First-principles data

At the r2SCAN level, Ge2La3Si2 (C2/m) shows an ε″ (interband, 3 eV) of 14 and an ε″ (interband, 5 eV) of 8.8.
At the r2SCAN level, Ti6NbSb (Amm2) (remark: metallic, and in good metals electrons carry most of the heat) shows a B/G ratio of 2.82, a P-wave velocity VP of 5.34 km/s, a transverse acoustic velocity of 2.62 km/s, an average speed of sound of 2.94 km/s, a ΘD of 336 K and a glass limit of κ_lat of 0.87 W/m-K.
According to r2SCAN, C3MoSc2W (Cm) has a position of the reflectivity dip of 440 nm and a dip reflectivity R_dip of 38 %.
At the r2SCAN level, Al2Ga5Zn2 (Ima2) shows a principal EFG component Vzz at the Al site of 1.55 ×10²¹ V/m², a quadrupole asymmetry parameter for aluminum of 0.63, an Al quadrupolar coupling magnitude of 5.48 MHz and an Al NQR frequency ν_NQR (highest line) of 1.54 MHz.
According to r2SCAN, Sc5Zr3 (Pmn21) has a B0 of 69 GPa.
At the r2SCAN level, PdTl2 (I4/mcm) shows a R at λ = 450 nm of 59 %, a R at λ = 550 nm of 68 %, a R at λ = 633 nm of 74 % and a R at λ = 650 nm of 75 %.
According to r2SCAN, AlCa2O6Pt (P2_1/c) has a lightness in the CIE L*a*b* color space of 41, a CIELAB red-green coordinate a* of 0.00, a CIELAB b* (+ yellow, − blue) of -12 and a chroma (C*ab) of 12.
According to r2SCAN+rVV10, C36H34CoN2O6 (P-1) has a density-of-states mass of conduction electrons of 2.4 m0, an effective density of states for electrons at room temperature of 9.3e+19 cm^-3, an energy offset of the next same-spin conduction band of 0.39 eV, an energy distance to the bottom of the conduction band of opposite spin of 0.00 eV, an effective hole mass of 19 m0 and a hole density-of-states effective mass of 7.1 m0.
At the r2SCAN level, ClO3SeSm (Pnma) shows a C11 of 32.6 GPa, a C12 of 10.7 GPa, a C13 of 36.2 GPa, a C22 of 162 GPa, a C23 of 25.2 GPa and a C33 of 106 GPa.
According to r2SCAN+U, CrRuO4 (Cmmm) has a mean net atomic charge of Cr from Bader analysis of 2.00 e, a mean net atomic charge of Ru from Bader analysis of 2.05 e and a mean net atomic charge of O from Bader analysis of -1.01 e.
According to r2SCAN, Al4BaCoSi2 (P4/mmm) has a lightness in the CIE L*a*b* color space of 77, a CIELAB red-green coordinate a* of 2, a CIELAB b* (+ yellow, − blue) of 1 and a chroma (C*ab) of 2.
At the r2SCAN+rVV10 level, Rb2GeCl5F (I4mm) shows an E above hull of 21 meV per atom, an energy of cohesion of 3.37 eV per atom and a ρ of 3.19 g/cc.
At the r2SCAN+rVV10 level, SrZn2Bi2 (I4/mmm) shows a mean net atomic charge of Sr from Bader analysis of 1.43 e, a mean net atomic charge of Zn from Bader analysis of -0.08 e and a mean net atomic charge of Bi from Bader analysis of -0.63 e.
According to r2SCAN, Cu5Pd7Y (Imm2) has a lightness in the CIE L*a*b* color space of 80, a CIELAB red-green coordinate a* of 1, a CIELAB b* (+ yellow, − blue) of 2 and a chroma (C*ab) of 2.
At the r2SCAN level, CaLaIn (P3m1) shows a density of states at the Fermi level of 0.13 per eV per atom.
According to r2SCAN, Ba2CuGa4Ge3 (P-4m2) has an avg. Bader vol. (Ba) of 25.9 Å³, an avg. Bader vol. (Cu) of 18.9 Å³, an avg. Bader vol. (Ga) of 19.6 Å³ and an avg. Bader vol. (Ge) of 24.2 Å³.